{"formula": "FeNiB", "sg": "Ima2", "case": "(010) surface, 7.5 Å film", "xc": "DFT-PBEsol", "surface energy [J/m2]": 3.21}